Compound; System; Functional; Remark; Result
Hf0.5Zr0.5O2:Sr (Pca2₁, 3.12% cation-site substitution, 1.56% of O sites vacant for charge balance); (111) film with ε_xx = ε_yy = -3% in the film plane, one quasirandom Zr16Hf15SrO63 supercell, monodomain, index 1 for the long axis, index 3 for the polarization direction relative to fluorite; DFT (LDA); not checked against measurements; "piezoelectric coefficient e33 -3.02 C/m2; piezoelectric coefficient e31 -0.91 C/m2; piezoelectric coefficient e32 -2.26 C/m2; piezoelectric coefficient e15 -0.05 C/m2; piezoelectric coefficient e24 0.77 C/m2"
Pca2₁ ZrO2 with an uncompensated oxygen-vacancy concentration of 1.56% of the O sublattice; epitaxial (111) film, +2% in-plane biaxial strain, Zr32O63 supercell, single domain, 1 = long axis, 3 = direction of P with fluorite as reference; DFT (LDA); not checked against measurements; "piezoelectric coefficient e33 -1.80 C/m2; piezoelectric coefficient e31 -1.61 C/m2; piezoelectric coefficient e32 -1.80 C/m2; piezoelectric coefficient e15 -0.26 C/m2; piezoelectric coefficient e24 0.81 C/m2"
calcium- and silicon-codoped wurtzite GaN, with 8.33% and 8.33% of cation sites occupied, respectively; zero stress, one Ga40Ca4Si4N48 special quasirandom structure (SQS), single-domain; DFT-r2SCAN; not checked against measurements; "piezoelectric coefficient e33 0.73 C/m2; piezoelectric coefficient e31 -0.37 C/m2; piezoelectric coefficient e15 -0.31 C/m2; e31,f piezoelectric coefficient of a substrate-clamped film -0.59 C/m2"
calcium- and titanium-codoped wurtzite AlN, with 8.33% and 8.33% of cation sites occupied, respectively; (0001) film, +1% epitaxial strain, one Al40Ca4Ti4N48 SQS supercell, single-domain state; DFT-r2SCAN; not checked against measurements; "piezoelectric coefficient e33 1.86 C/m2; piezoelectric coefficient e31 -0.47 C/m2; piezoelectric coefficient e15 -0.23 C/m2; e31,f piezoelectric coefficient of a substrate-clamped film -1.24 C/m2"